Simulation summary

ThN(100) on a Lu2Si2O7(110) substrate / r2SCAN+rVV10 (remark: this method failed a lab check: work of separation) / work per unit area to separate the interface into two free surfaces 1.07 J/m^2
alpha-chromium(III) oxide / r2SCAN / largest atom-resolved magnetic moment 2.35 Bohr magnetons / net magnetization 0.00 T / energy of the lowest non-ferromagnetic order relative to the ferromagnetic state -73 meV per magnetic atom [observed: ordered moment 2.8 μB (for Cr, 4.2 K)]
Zr3GeO8(001) on a BaSe(100) substrate, fit 2 / r2SCAN+rVV10 / work per unit area to separate the interface into two free surfaces 0.835 J/m^2 / minimum interfacial distance 2.32 Å / interface dipole barrier 0.968 eV
SrNb6O16(010) on a BaO2(001) substrate / r2SCAN+rVV10 / work per unit area to separate the interface into two free surfaces 0.974 J/m^2 / minimum interfacial distance 2.11 Å / interface dipole barrier 1.52 eV
Zn2SnO4(001) [spinel (100)] on a Si(100) substrate / r2SCAN+rVV10 / minimum interfacial distance 1.70 Å / interface dipole barrier -1.09 eV
tetragonal ZrO2(100) on a ScNiSb(110) substrate / r2SCAN+rVV10 / work per unit area to separate the interface into two free surfaces 1.53 J/m^2 / minimum interfacial distance 2.03 Å / interface dipole barrier -1.86 eV
NaBr(110) on a WSe2(0001) substrate, fit 2 / r2SCAN+rVV10 / work per unit area to separate the interface into two free surfaces 0.223 J/m^2 / minimum interfacial distance 3.50 Å / interface dipole barrier 0.168 eV
InGaO3(0001) covered by LiNbO2(0001) / r2SCAN+rVV10 with HSE06 band edges / barrier height for holes going from LiNbO2 to InGaO3 4.29 eV / barrier height for electrons going from InGaO3 to LiNbO2 3.35 eV
BaPaO3 (Pm-3m) / r2SCAN / elastic shear modulus 56 GPa / modulus of elasticity in tension 145 GPa
Pt(100) on a LaMg3(100) substrate / r2SCAN+rVV10 / work per unit area to separate the interface into two free surfaces 4.30 J/m^2 / minimum interfacial distance 2.50 Å / contact potential difference Φ(Pt) − Φ(LaMg3) 2.45 eV
ZnSeTe (37.5% Te)/AlAs0.125P0.25Sb0.625 interface, pseudomorphic on InP(110) / HSE06 + SOC / barrier height for holes going from ZnSe0.625Te0.375 to AlAs0.125P0.25Sb0.625 -0.620 eV / calculated Eg(ZnSe0.625Te0.375) 1.74 eV / calculated Eg(AlAs0.125P0.25Sb0.625) 1.34 eV
TmAu(110) on a SrBi2O4(100) substrate / r2SCAN+rVV10 (remark: this method failed a lab check: work of separation) / work per unit area to separate the interface into two free surfaces 1.16 J/m^2